crystal & system & functional & remark & total electron-impact ionization cross section at 50 eV [Å²] & total electron-impact ionization cross section at 70 eV [Å²] & total electron-impact ionization cross section at 100 eV [Å²] & total electron-impact ionization cross section at 200 eV [Å²] & total electron-impact ionization cross section at 500 eV [Å²] & total electron-impact ionization cross section at 1000 eV [Å²] \\
\hline
gaseous Cu(Me-amd)2 & name: bis(N,N'-dimethylacetamidinato)copper & binary-encounter-Bethe (BEB) theory on Hartree-Fock orbitals with an ωB97M-V threshold & not checked against measurements & 28.4 & 30.6 & 30.4 & 24.9 & 15.2 & 9.35 \\
gaseous Hf(O)H & name: hydridooxohafnium & binary-encounter-Bethe (BEB) theory on G0W0 levels//ωB97X-D3(BJ) & not checked against measurements & 7.36 & 7.56 & 7.25 & 5.73 & 3.38 & 2.05 \\